Experiment gives undoped PtSi (B31, Pnma) a band gap of 0 eV (a metal, no gap). According to RPBE on rescaled r2SCAN geometries, a freestanding NW (wire axis ∥ [100], D = 0.64 nm) of PtSi (Pnma, no. 62) (modeled as a periodic Pt₆Si₆ cell of 12 atoms) (remark: partly reconstructed from the ideal cut) has a calculated energy gap of 0.29 eV.

At the r2SCAN+rVV10 level, a RuO₂(110)/BaTiO₃(001)/RuO₂(110) capacitor (P4mm film, O-terminated electrodes) under short-circuit conditions (11 cation planes thick, ending in BaO, rutile RuO2 strained to fit the film, single domain, at the interface that the polarization points toward) (remark: not checked against measurements; an interface reacted) shows an areal number density of film O to electrode Ru contacts of 1.3 per nm², a smallest interatomic separation between film-side O and electrode-side Ru of 1.93 Å, a mean contact distance d(O_film–Ru_electrode) of 1.93 Å, an areal number density of film Ba to electrode O contacts of 11.4 per nm², a smallest interatomic separation between film-side Ba and electrode-side O of 2.57 Å and a mean contact distance d(Ba_film–O_electrode) of 2.85 Å.

At the r2SCAN-D4/SMD//B3LYP-D4 with 12 explicit outer waters level, the addition of one H₂PO₄⁻ ligand to [Zn(H₂PO₄)(H₂O)₅]⁺ in water to form neutral [Zn(H₂PO₄)₂(H₂O)₃] with loss of 2 H₂O (ligand, in any protonation state: phosphate) (remark: the same calculation in ωB97M-V/SMD missed its lab check; the method's mean absolute error on like measurements is 1.9 log units) shows a common logarithm of the equilibrium binding constant at 25 °C of 0.0.

At the optB88-vdW//r2SCAN+rVV10 level, MoO2Cl2 adsorbed on a full inhibitor layer of butanoic acid (bound by nPrCOOH + OH* → C4H7O2* + H2O; 3.4 per nm²) on amorphous SiO₂ with 4.1 OH/nm² (supercell area of 1.45 nm²) (remark: not checked against measurements; one patch of a glass that a learned potential made; the slab has a lower form) shows an E_ads of the molecule (negative = bound) of -0.90 eV.

According to r2SCAN+rVV10, the reaction AlMe3 → AlMe2* + Me* (AlMe3 = trimethylaluminium) at a full inhibitor layer of bis(dimethylamino)dimethylsilane (bound by SiMe2(NMe2)2 → SiC6H17N2* + ½ H2; 1.9 per nm²), less one molecule per cell, on clean (0001) facet of Ru (supercell area of 1.57 nm²) (remark: an unconfirmed saddle) has a reacting Al–C bond distance at the saddle point of 3.72 Å, a reacting Al–Ru bond distance at the saddle point of 2.64 Å and a reacting C–Ru bond distance at the saddle point of 2.30 Å.

According to transition-state theory on PBE0-D3(BJ) on r2SCAN+rVV10 geometries, one H2 molecule in Ga₂O₃ glass (remark: not checked against measurements; a learned potential made the glass; for the intact gas, which may also react with the glass; uncertain by an order of magnitude or more; a real film may be far more permeable) has a log10 of the permeability coefficient in mol/(m·s·Pa) at infinite dilution and 25 °C, median over 5 simulation cells of -43.9, a log10 of the permeability coefficient in mol/(m·s·Pa) at infinite dilution and 200 °C, median over 5 simulation cells of -32.7 and a log10 of the permeability coefficient in mol/(m·s·Pa) at infinite dilution and 400 °C, median over 5 simulation cells of -27.0.

At the PBE0-D3(BJ) level, gaseous Co(acac)(CO)2 (acac: acetylacetonato) (remark: a ground state's spin is unsure) shows a minimum Co-O distance from the central atom to a ligand of 1.907 Å, a longest Co–O coordination distance at the Co center of 1.997 Å, a coordination bond length Co-C, central atom to ligand of 1.843 Å, an intrinsic atomic orbital partial charge on the central cobalt of 0.96 e and a q(Co) of the central atom from Bader analysis of 1.02 e.

At the PBEsol ΔSCF on r2SCAN+rVV10 geometries level, a C atom (bonded to 3 H and C) of intact adsorbed MeCHO on uncovered (110) face of molybdenum (coverage 0.89 × 10¹⁴ cm⁻²) shows a C 1s core-level binding energy (CLBE, Fermi-level reference, aligned to one measured peak) of 284.68 eV.

At the rev-vdW-DF2//r2SCAN+rVV10 level, the reaction 1/2 Br2(g) → Br(surface) on initially bare Al(110), after adsorbing 8.9 Br per nm² (0.90 nm² cell) (remark: r2SCAN+rVV10 missed its lab check; a rebuilt layer, which a real surface needn't reach) shows a mean energy change of the reaction on going from zero to this coverage of -1.89 eV and a mean energy of reaction for raising the coverage from 6.7 per nm² to this value of -1.70 eV.

At the RPBE on rescaled r2SCAN geometries level, an interstitial S atom in Al₃Sc (Pm-3m, no. 221) (S₂ partial pressure of 1 bar, provided no compound precipitates) (remark: not checked against measurements) shows a base-10 logarithm of the solid solubility of sulfur at 100 °C in atoms per matrix atom of -26.4, a base-10 logarithm of the solid solubility of sulfur at 400 °C in atoms per matrix atom of -16.4 and a base-10 logarithm of the solid solubility of sulfur at 800 °C in atoms per matrix atom of -11.8.

According to RPBE//rev-vdW-DF2, Ir(C2H4)2 adsorbed on Si-terminated IrSi(011) (axes b < a < c) (remark: the same calculation in rev-vdW-DF2 missed its lab check) has a formation energy w.r.t. Ir(s) + CH₄(g) + H₂(g) of 3.88 eV.

According to r2SCAN+rVV10, a freestanding rutile-type TiO₂ (P42/mnm) nanosheet with (100) faces and a thickness of 6 cation layers (2 by 2 cell, top and bottom faces each with 3 × (O removed, NH put in its place) per 54 Å² cell) (remark: not checked against measurements; sensitive to the arrangement of H) has a mean cation–O bond length for 3-coordinate O on the lower-vacuum-level side of 1.97 Å and a mean Bader charge on O atoms coordinated by 3 cations on the lower-vacuum-level face of -1.22 e.

At the optB88-vdW//rev-vdW-DF2 level, wurtzite ZnO (P63mc) (remark: not checked against measurements; has imaginary modes) shows a harmonic formation enthalpy at 298 K relative to solid Zn and gaseous O₂ at 1 bar of -1.614 eV/atom.

At the HSE06 (partly with r2SCAN force constants) + T-matrix and Boltzmann transport level, a Sb-on-Zn substitution in ZnInGaO₄ (R3m, no. 160) (ordered approximant, 1e20 defects/cc, each with charge +1, excl. free-carrier scattering, directional avg.) (remark: the same calculation in r2SCAN missed its lab check on dopants that give free carriers; the real, disordered material conducts heat much less well) shows a lattice thermal conductivity κ_L at 300 K in the mass-only approximation for defect scattering of 22.7 W/(m K).

At the rev-vdW-DF2 level, the band of the Si-H stretch of SiH bonded to three Si (2 modes per cell) at the reacting site before the step SiH2Cl2(g) → SiHCl2* + H* (at two bonded surface atoms (bare Si and bare Si)) on otherwise H-passivated (110) surface of Si (simulation cell of 1.3 nm²) shows a mean harmonic wavenumber weighted by IR intensity of 2061 cm⁻¹.

According to r2SCAN+rVV10, a 4-atom Bi cluster on bare α-Al2O3(0001) (lowest heaped or upright form) has a d_min(Bi-Bi) in the cluster of 2.98 Å, a shortest adsorbate–O(surface) distance of 2.97 Å, a cluster net charge from Bader analysis of 0.18 e, a μ_spin(cluster), Hirshfeld of 0.0 μ_B and a metal–support adhesion energy of the whole cluster, with the free cluster held in its adsorbed shape (positive if bound) of 1.29 eV.